Task: estimate the DFT-HSE06 result for a Lu_{Sr} center in double perovskite Sr2AlTaO6 (1 in 8) (remark: doubtful: it includes the strain energy of another functional's geometry).
Answer: substitutional energy 2.18 eV

Q: What does DFT-PBEsol give for the (001) surface of Fe2Ir (space group C2/m) (11.7 Å film)?
A: The magnetization M is 1.67 Bohr magnetons per atom.

Q: What does DFT-r2SCAN give for a neutral Ta_{Fe} center in Ta5Mo4Fe (space group P4/mmm) (40-atom cell)?
A: The average nearest-neighbor outward relaxation at the defect site is 0.052 Å and the largest host-atom relaxation distance is 0.052 Å.

Q: What does HISS give for the (110) surface of RuH (space group Fm-3m) (8.4 Å film)?
A: The WF is 4.07 eV.

Q: What does optPBE-vdW give for a neutral Ba_{i} center in BaInTeO6 (space group P312) (27-atom cell)?
A: The electronic density of states near the Fermi level (within about 0.4 eV) is 0.638 states/eV per atom.

Q: What does DFT-PBEsol give for perovskite RbMnF3 (space group Pm-3m) (remark: not the ground state)?
A: The ΔHf is -2.53 eV atom⁻¹.

Task: estimate the PET-OMat-S (machine-learned potential) result for Sc4AgZn (space group P4/mmm) (remark: without LO-TO splitting).
Answer: highest-frequency Γ mode without LO–TO splitting 191 cm^-1

Q: What does MS-B86bl give for Ga3Al19In2Sb24 (space group P31m) (close pair)?
A: The calculated largest Eg near the Fermi energy is 0.540 eV and the calculated gap between the highest occupied and lowest unoccupied levels is 0.540 eV.

Q: What does N12-SX give for a (11-20)-oriented HgGaSbTe surface (space group R3m) (11.1 Å film)?
A: The calculated Eg is 1.21 eV.

Task: estimate the SCAN+rVV10 result for a neutral Ba_{i} center in Ba3Sc2O7 (space group I4/mmm) (24-atom cell, from the pure elements) (remark: doubtful: it includes the strain energy of another functional's geometry).
Answer: formation enthalpy -2.92 eV

Task: estimate the DFT-r2SCAN result for a Ge_{P} center in wurtzite-derived Zn2PN3 (1 in 6).
Answer: substitutional energy 3.17 eV

Q: What does PBEsol+DMFT give for a Rh_{Pt} center (site 2 of 2) in HfSnPt2Se8 (space group P2/m) (1 in 4)?
A: The largest local d moment surviving at long times in the paramagnet is 0.048 μB and the largest instantaneous d-shell moment m_inst is 1.132 μB.

Q: What does optB88-vdW give for Cl substituting for Se (next to 3 Cu and 1 Ge) in orthorhombic Cu2GeSe3 (space group Imm2) (1 in 15)?
A: The electronic density of states near the Fermi level (within about 0.4 eV) is 0.297 states/eV per atom.

Q: What does DFT-r2SCAN give for a (11-20)-oriented InAlNSb surface (space group P3m1) (7.8 Å film)?
A: The ionization potential (IP) is 4.80 eV.

Task: estimate the r²SCAN+SOC result for Ba2GaTe4 (space group P2_1/m) (remark: doubtful: the k-mesh, or the interpolation on it, may be too coarse).
Answer: electronic density of states near the Fermi level (within about 0.4 eV) 0.041 states/eV per atom

Task: estimate the DFT-r2SCAN result for a neutral V_{Os} center in filled skutterudite BaOs4Sb12 (34-atom cell).
Answer: electronic density of states near the Fermi level (within about 0.4 eV) 0.436 states/eV per atom

Q: What does PET-OMat-S (machine-learned potential) give for MnPd2Au (space group P4/mmm)?
A: The C44 is 79.36 GPa and the VRH Poisson's ratio is 0.325.

Task: estimate the DFT-PBEsol result for Pt2InS3 (space group P-3m1).
Answer: ΔHf -0.48 eV atom⁻¹

Q: What does PET-OMAD-S+D3(BJ) (machine-learned potential) give for CsSnBiI5Br (space group Cc)?
A: The V/N is 38.2 A^3/atom.

Task: estimate the DFT-r2SCAN result for a Cu_{Au} center (8-fold site) in Sr3Au3Al2 (space group P2_1/m) (1 in 12).
Answer: unit-cell parameter a 4.595 Å, b-axis lattice constant 15.19 Å, unit-cell edge length c 6.326 Å, mean distance between the dopant and its 2 nearest neighbours 2.653 Å and ΔV_atom/V_atom -0.165 %

Q: What does DD-r²SCANH give for PbZn3SSe3 (space group Pmm2)?
A: The calculated Eg is 1.56 eV.

Task: estimate the MACE-MPA-0 (machine-learned potential) result for Zn2Ga2Al3 (space group C2/m).
Answer: ΔHf 0.02 eV atom⁻¹

Task: estimate the r²SCAN+SOC result for Pt4Cu3 (space group I4/mmm).
Answer: calculated Eg 0.00 eV

Task: estimate the DFT (LDA) result for LiBS2 (space group I-42d).
Answer: calculated Eg 2.32 eV

Task: estimate the DFT-HSE06 result for Fr3K2AgSb2 (space group R-3m).
Answer: calculated largest Eg near the Fermi energy 1.276 eV and calculated gap between the highest occupied and lowest unoccupied levels 1.276 eV

Task: estimate the DFT-r2SCAN result for a Sr_{Ca} center in CaYS2 (space group P6_3/mmc) (1 in 8).
Answer: unit-cell parameter a 3.922 Å, unit-cell edge length c 13.41 Å, mean distance between the dopant and its 6 nearest neighbours 2.920 Å and ΔV_atom/V_atom 1.074 %

Task: estimate the vdW-DF3-opt1 result for the (10-10) surface of VMoP2 (space group P-3m1) (10.9 Å film).
Answer: WF 4.99 eV

Task: estimate the TM result for a neutral V_{Te} center in Rb2KTeH (space group P4/mmm) (40-atom cell, from the pure elements) (remark: doubtful: it includes the strain energy of another functional's geometry).
Answer: formation enthalpy 4.03 eV

Task: estimate the DFT-r2SCAN result for the (100) surface of V3Co7 (space group C2/m) (18.6 Å film) (remark: doubtful: the cells may be in different spin or electronic states, so their differences needn't come from the stated change).
Answer: electronic density of states near the Fermi level (within about 0.2 eV) 0.909 states/eV per atom

Q: What does DFT (LDA) give for IrRh3 (space group Pm-3m)?
A: The electronic density of states near the Fermi level (within about 0.2 eV) is 1.262 states/eV per atom and the average Fermi velocity is 5.122 10⁵ m/s.

Q: What does DFT-r2SCAN give for a Sn_{In} center (8-fold site) in ordered In0.5Al0.5As (space group Amm2) (1 in 12)?
A: The substitutional energy is 0.32 eV.

Task: estimate the SevenNet-l3i5 (machine-learned potential) result for Te substituting for Br in a sheet of Sr2SeBr2 (1 in 14).
Answer: substitutional energy 2.42 eV